Calculated properties

| Compound | System | Method | Remark | Result |
|---|---|---|---|---|
| W in place of one Si atom 4.5 Å below the Si-terminated hexagonal MoSi2(10-11) surface | - | rev-vdW-DF2 | this method missed its lab check on pure metals | substitution energy E_sub (W on the Si site, elemental solid reference states) 2.46 eV |
| Mo in place of one Rh atom in the top plane of the Rh(100) surface | - | rev-vdW-DF2 | this method missed its lab check on pure metals | substitution energy E_sub (Mo on the Rh site, elemental solid reference states) -0.26 eV; segregation energy relative to the equivalent site 3.7 Å below the surface (negative if this site is favored) 0.56 eV |
| substitutional Cu at a site 0.7 Å below the Ru(10-10) surface | - | rev-vdW-DF2 | this method missed its lab check on pure metals | substitution energy E_sub (Cu on the Ru site, elemental solid reference states) 0.23 eV; segregation energy relative to the equivalent site 4.6 Å below the surface (negative if this site is favored) -0.62 eV |
| substitutional W at the Ni site 1.7 Å below the Ni/Si-terminated NiSi(111) surface | indexed with b < a < c | rev-vdW-DF2 | this method missed its lab check on pure metals | E_f(W_Ni) vs. solid W and FM bulk Ni 1.83 eV; segregation energy relative to the equivalent site 4.0 Å below the surface (negative if this site is favored) -0.07 eV |